DFT-r2SCAN run on HfZrMoRh in P4mm finished: unscreened plasma energy of free electrons = 4.51 eV, least unscreened plasma energy over polarisations = 4.22 eV, lowest plasmon = 12.51 eV, plasmonic quality −ε1/ε2 at 633 nm = 0.10, sunlight absorbed by an opaque piece = 39 %, daylight through a 10 nm film = 24 %
DFT-r2SCAN run on ScPt8 in I4/mmm finished: unscreened plasma energy of free electrons = 6.01 eV, least unscreened plasma energy over polarisations = 5.88 eV, plasmonic quality −ε1/ε2 at 633 nm = 0.54, sunlight absorbed by an opaque piece = 29 %, daylight through a 10 nm film = 21 %, width of hyperbolic range = 0.00 eV
DFT-r2SCAN run on Fe2Pt3Ag in P4/mmm, #123 finished: unscreened plasma energy of free electrons = 6.54 eV, least unscreened plasma energy over polarisations = 5.43 eV, plasmonic quality −ε1/ε2 at 633 nm = 0.20, sunlight absorbed by an opaque piece = 34 %, daylight through a 10 nm film = 18 %, width of hyperbolic range = 0.00 eV
DFT-r2SCAN run on BaLaAl4 in F-43m, #216 finished: unscreened plasma energy of free electrons = 4.26 eV, lowest plasmon = 11.95 eV, plasmonic quality −ε1/ε2 at 633 nm = 0.26, sunlight absorbed by an opaque piece = 36 %, daylight through a 10 nm film = 21 %, mean interband ε2 from 800 to 2500 nm = 51
DFT-r2SCAN run on Ti6MoRu in I4/mmm, #139 finished: unscreened plasma energy of free electrons = 3.88 eV, least unscreened plasma energy over polarisations = 2.70 eV, lowest plasmon = 9.93 eV, sunlight absorbed by an opaque piece = 41 %, daylight through a 10 nm film = 16 %, width of hyperbolic range = 0.00 eV
DFT-r2SCAN run on Sr2Ir3ZnSi4 in P-4m2 finished: unscreened plasma energy of free electrons = 4.29 eV, least unscreened plasma energy over polarisations = 2.84 eV, lowest plasmon = 16.30 eV, plasmonic quality −ε1/ε2 at 633 nm = 0.97, sunlight absorbed by an opaque piece = 35 %, daylight through a 10 nm film = 40 %
DFT-r2SCAN run on PdCu5Zn6 in Cmmm, #65 finished: unscreened plasma energy of free electrons = 8.35 eV, least unscreened plasma energy over polarisations = 7.91 eV, lowest plasmon = 12.85 eV, plasmonic quality −ε1/ε2 at 633 nm = 6.9, sunlight absorbed by an opaque piece = 17 %, daylight through a 10 nm film = 61 %
DFT-r2SCAN run on NbCuZn in P21/m, #11 finished: unscreened plasma energy of free electrons = 5.08 eV, least unscreened plasma energy over polarisations = 4.24 eV, lowest plasmon = 16.44 eV, plasmonic quality −ε1/ε2 at 633 nm = 0.27, sunlight absorbed by an opaque piece = 35 %, daylight through a 10 nm film = 23 %
DFT-r2SCAN run on Pr2InGe2 in P4/mbm, #127 finished: unscreened plasma energy of free electrons = 3.39 eV, least unscreened plasma energy over polarisations = 3.00 eV, lowest plasmon = 13.95 eV, sunlight absorbed by an opaque piece = 45 %, daylight through a 10 nm film = 20 %, width of hyperbolic range = 0.00 eV
DFT-r2SCAN run on CrFe in P4/nmm, #129 finished: unscreened plasma energy of free electrons = 3.71 eV, least unscreened plasma energy over polarisations = 2.93 eV, lowest plasmon = 16.21 eV, sunlight absorbed by an opaque piece = 41 %, daylight through a 10 nm film = 16 %, width of hyperbolic range = 0.00 eV
DFT-r2SCAN run on Zr2RhIn in P4/mmm, #123 finished: unscreened plasma energy of free electrons = 3.68 eV, least unscreened plasma energy over polarisations = 3.58 eV, lowest plasmon = 12.63 eV, sunlight absorbed by an opaque piece = 44 %, daylight through a 10 nm film = 25 %, width of hyperbolic range = 0.00 eV
DFT-r2SCAN run on La2MgNi4Sn3 in P-4m2, #115 finished: unscreened plasma energy of free electrons = 3.56 eV, least unscreened plasma energy over polarisations = 2.76 eV, lowest plasmon = 13.17 eV, plasmonic quality −ε1/ε2 at 633 nm = 0.18, sunlight absorbed by an opaque piece = 44 %, daylight through a 10 nm film = 36 %